Simulation summary

At the GFN1-xTB (tight binding) level, Si2GeSn (P-4m2) (+1.5% biaxial strain in the (001) plane) shows an E_strained − E_unstrained of 3.095 meV/atom and a mean in-plane stress σ∥ (positive = tensile) of 1.306 GPa.
According to rev-vdW-DF2, α-AuO2F6 (at p = 4.5 GPa) (remark: doubtful: the average over energy may be far from the value at the Fermi level itself, and can even change the other way) has a DOS within ~0.2 eV of EF of 0.863 states/eV per atom.
At the PBE+D3(BJ) level, ordered In0.75Ga0.25Se0.75S0.25 (P3m1) (at p = 4 GPa) shows an effective mass of electrons of 0.09 m0.
At the r2SCAN+D3(BJ) level, ordered Hf0.25Zr0.75O2 (P-42m) (biaxially strained by -3% in the (110) plane) shows an effective mass of electrons of 1.33 m0.